Compound, System, Theory, Remark, ¹⁷O NMR quadrupolar coupling parameter C_Q [MHz]
amorphous In-Ga-Zn oxide (In:Ga:Zn = 5:1:6), "O atom (bonded to 2 In and 2 Zn; 2.58 Å from the defect) at interstitial H (charge -1; as H on metal; nearest metals Zn at 1.6 Å, Zn at 1.9 Å, In at 2.0 Å, Zn at 2.2 Å and In at 3.4 Å)", LAK on r²SCAN geometries, such values missed their lab check; a learned potential made the glass; usually not the lowest form at this charge, 2.09